| formula | system | functional | remark | quadrupole coupling C_Q of ⁶⁷Zn [MHz] | field-gradient asymmetry η |
|---|---|---|---|---|---|
| amorphous Ga-Zn oxide (Ga:Zn = 1:1) | Zn atom (bonded to 4 O; 3.94 Å from the defect) at an O vacancy (charge +2; the missing O was bonded to 1 Ga and 2 Zn; nearest metals Zn at 2.5 Å, Zn at 2.5 Å, Ga at 2.8 Å, Ga at 3.1 Å and Ga at 3.4 Å) | DFT (r2SCAN) | such values missed their lab check; a learned potential made the glass; includes a lasting rearrangement of the glass | 16.6 | 0.07 |